LaMgAg2Au4 (space group R-3m)
functional: r2SCAN
D(EF): 0.40 per eV per atom

LaAcS3 (space group Pnma)
functional: r2SCAN+rVV10
average La Bader charge: 1.92 e
average Ac Bader charge: 2.06 e
average S Bader charge: -1.33 e